DFT results

Calculations on the (001) surface of stishovite (SiO2) (P42/mnm) (5.4 Å film) with PBE yield an electron affinity of 3.60 eV. In experiments on SiO2 (amorphous), the electron affinity is 0.9 eV (298 K). Calculations on a 2D slab of Sn2Ge2Se3Te (Pm) (1 layer) with rev-vdW-DF2 (remark: doubtful) yield an electron affinity of 3.77 eV. With PW91, we obtain for the (110) rock salt AgCl surface (15.4 Å film) an electron affinity of 4.64 eV. When AgCl (Fm-3m) is measured, the electron affinity is 3 eV. With r²SCAN+rVV10, we obtain for a 2D slab of PbO (P4/nmm) (4 layers) an electron affinity of 2.61 eV. Calculations on a 2D slab of BiI3 (P-31m) (2 layers) with LDA yield an electron affinity of 4.36 eV. Calculations on the (11-20) In2GaSb3 surface (P3m1) (9.0 Å film) with AM05 yield an electron affinity of 3.67 eV. Calculations on the (11-20) surface of GaAlAsSb (P3m1) (4.2 Å film) with HSE06 yield an electron affinity of 3.54 eV. Calculations on the (111) cuprite Cu2O surface (9.8 Å film) with RPBE yield an electron affinity of 4.01 eV. Experiment gives Cu2O (cuprite, Pn-3m) an electron affinity of 3.1 eV (300 K, approximate value). Calculations on the (11-20) SrSnSe2 surface (R-3m) (4.4 Å film) with PBEsol yield an electron affinity of 2.47 eV. Calculations on the (11-20) PbMgSSe surface (R3m) (6.0 Å film) with HSE06@PBE yield an electron affinity of 3.37 eV. Calculations on the (11-20) ordered Mg0.5Cd0.5Se surface (R3m) (8.6 Å film) with r2SCAN yield an electron affinity of 3.81 eV. Calculations on the (11-20) surface of In2GaSbAs2 (P3m1) (6.5 Å film) with PBEsol yield an electron affinity of 4.60 eV. Calculations on a 2D slab of BiSbSeTe2 (C2/m) (2 layers) with PBE+D3 yield an electron affinity of 4.33 eV. Calculations on the (10-10) surface of CsCdBr3 (P63/mmc) (6.8 Å film) with TPSS yield an electron affinity of 2.41 eV. Calculations on the (11-20) PbCdSSe surface (R3m) (8.1 Å film) with HSE06@PBE yield an electron affinity of 3.09 eV. Calculations on a 2D slab of Sb2S3 (Pnma) (2 layers) with LDA yield an electron affinity of 4.48 eV.